At the PBEsol ΔSCF on r²SCAN+rVV10 geometries level, an N atom (in C10H30N5Ta; bonded to 2 C and Ta; one of 3 alike) of reacted Ta(NMe2)5 (split into C8H24N4Ta (on Hf and O) and C2H6N (on Hf)) on bare m-HfO₂(001) surface (coverage 0.95 per nm²) (remark: its lab check passed, but had no case like this; the surface is metastable, as it has a lower form; includes a rearrangement of the slab; other products may be lower) shows a N 1s binding energy (referenced to the vacuum level of the adsorbate-free surface, calibrated to one measured line) of 403.57 eV.
According to r²SCAN ΔSCF on r²SCAN+rVV10 geometries, a surface N atom (bonded to 2 H and Al, and to Mo of the adsorbate; 0.1 Å above the adsorbate-free surface's top heavy atom) beside intact adsorbed MoO2Cl2 on AlN(10-10) with one NH₂ on each surface Al atom and one H on each surface N atom (coverage 1.08 per nm²) (remark: its lab check passed, but had no case like this) has a N 1s binding energy (referenced to the vacuum level of the adsorbate-free surface, calibrated to one measured line) of 402.21 eV, a ΔBE(N 1s) vs. the substrate peak of 1.34 eV, a N 1s CLS in the initial-state approximation, relative to the substrate peak of 0.47 eV and a final-state component of the N 1s CLS (referenced to the substrate line) of 0.87 eV.
At the r²SCAN ΔSCF on r²SCAN+rVV10 geometries level, a surface N atom (bonded to 3 Ti, and to Al of the adsorbate; 0.1 Å above the adsorbate-free surface's top heavy atom) beside intact adsorbed AlCl3 on TiN(111) slab capped by a complete layer of NH in place of the next N plane (coverage 1.08 per nm²) (remark: its lab check passed, but had no case like this; an idealized termination; a bond of the surface opens) shows a N 1s binding energy (referenced to the Fermi level, calibrated to one measured line) of 396.02 eV, a ΔBE(N 1s) vs. the substrate peak of -1.20 eV, a N 1s CLS in the initial-state approximation, relative to the substrate peak of -1.36 eV and a final-state component of the N 1s CLS (referenced to the substrate line) of 0.16 eV.
According to r²SCAN ΔSCF on r²SCAN+rVV10 geometries, an N atom (bonded to 2 H and C, and to Al of the surface) of intact adsorbed aniline on bare a-Al₂O₃ (coverage 0.90 per nm²) (remark: one small patch, and a learned potential made the glass) has a N 1s binding energy (referenced to the vacuum level of the adsorbate-free surface, calibrated to one measured line) of 407.24 eV.
According to HSE06 ΔSCF, an added N atom (bonded to 1 N at 1.56 Å, 1 Al at 1.84 Å and 1 In at 2.09 Å; 0.2 Å into the amorphous Al2O3 from the interface) at an O vacancy with 2 N in place of 2 O beside it (charge +2; 0.6 Å into the amorphous Al2O3 from the interface) in a stack of amorphous Al₂O₃ on an amorphous InGaZnO₄ substrate (remark: atoms' shifts narrowly missed their lab check; one small model of the interface; includes a wider rearrangement of the stack; an unsure alignment; atoms move off their sites) has a core-level N 1s binding energy (on a scale that puts the mean O 1s line of the amorphous Al2O3 at 531 eV, calibrated to one measured line of each element) of 398.01 eV.
At the HSE06 ΔSCF on r²SCAN+rVV10 geometries level, an N atom (in CuH3N2; bonded to 2 H and N; donating an H bond to O) of the adsorbed product of the step O-Cu(hfac)* + N2H4 → O-Cu(NHNH2)* + Hhfac (earlier: Cu(hfac)2 binds at O-H and loses hfac as Hhfac) on (101) surface of α-cristobalite SiO₂ with a single-silanol density of 4.9 nm⁻² (coverage 0.61 per nm²) (remark: its lab check passed, but had no case like this; the product may have lower forms) shows a N 1s binding energy (referenced to the vacuum level of the adsorbate-free surface, calibrated to one measured line) of 406.42 eV.
At the PBEsol ΔSCF on r²SCAN+rVV10 geometries level, an N atom (bonded to 2 C and Mo, and to Mo of the surface; one of 3 alike) of intact adsorbed Mo(NMe2)4 on bare Mo(110) (coverage 0.89 per nm²) (remark: its lab check passed, but had no case like this; partly dissociated, with a bond stretched by over 18%) shows a N 1s binding energy (referenced to the Fermi level, calibrated to one measured line) of 398.67 eV.
At the RPBE ΔSCF on r²SCAN+rVV10 geometries level, an N atom (bonded to 5 Ta of the surface) of reacted NO (split into N (on Ta) and O (on Ta)) on bare Ta(110) surface (coverage 0.81 per nm²) (remark: other products may be lower) shows a N 1s binding energy (referenced to the Fermi level, calibrated to one measured line) of 397.20 eV.
According to PBEsol ΔSCF on r²SCAN+rVV10 geometries, an N atom (in C12H31MoN4, which has no bond to the surface; bonded to H, 2 C and Mo) of reacted Mo(NtBu)2(NMe2)2 (turned into C12H31MoN4 (with H from the slab, with no bond to the surface)) on Ru(0001) with 1 ML of H in fcc sites (coverage 0.63 per nm²) (remark: its lab check passed, but had no case like this; other products may be lower; a charge-transfer final state, so the main line may lie higher) has a N 1s binding energy (referenced to the Fermi level, calibrated to one measured line) of 400.74 eV.
According to r²SCAN ΔSCF on r²SCAN+rVV10 geometries, an N atom (in Cl4H3N2Si2; bonded to H, N and Si; accepting an H bond from N) of the adsorbed product of the step N-Si(SiCl3)Cl2* + N2H4 → N-Si(SiCl3)Cl(NHNH2)* + HCl (earlier: Si2Cl6 binds at N-H and loses Cl as HCl; SiCl3 = trichlorosilyl) on (0001) surface of β-Si₃N₄ with NH₂ and NH coverages of 6.0 and 6.0 nm⁻² (coverage 0.67 per nm²) (remark: its lab check passed, but had no case like this; the product may have lower forms) has a N 1s binding energy (referenced to the vacuum level of the adsorbate-free surface, calibrated to one measured line) of 403.79 eV, a ΔBE(N 1s) vs. the substrate peak of 3.37 eV, a N 1s CLS in the initial-state approximation, relative to the substrate peak of 2.51 eV and a final-state component of the N 1s CLS (referenced to the substrate line) of 0.86 eV.
At the PBEsol ΔSCF on r²SCAN+rVV10 geometries level, an N atom (in C12H29N3Ta; bonded to C and Ta, and to Si of the surface) of reacted Ta(NtBu)(NEt2)3 (split into C12H29N3Ta (on Si) and C4H10N (on Si)) on bare Si(100) p(2×2) surface with tilted dimers (coverage 0.42 per nm²) (remark: its lab check passed, but had no case like this; other products may be lower) shows a N 1s binding energy (referenced to the vacuum level of the adsorbate-free surface, calibrated to one measured line) of 403.11 eV.
According to r²SCAN ΔSCF on r²SCAN+rVV10 geometries, an N atom (in C8H24N4Ta; bonded to 2 C and Ta, and to Zn of the surface) of the adsorbed product of the step O-H* + Ta(NMe2)5 → O-Ta(NMe2)4* + HNMe2 on hydroxylated wurtzite ZnO(0001), with 5.6 bridging OH per nm² (coverage 0.92 per nm²) (remark: its lab check passed, but had no case like this; the slab has an unscreened polarization field; the slab's own field lowers the top's lines by roughly 0.2 eV against the substrate's; the product may have lower forms) has a N 1s binding energy (referenced to the vacuum level of the adsorbate-free surface, calibrated to one measured line) of 400.92 eV.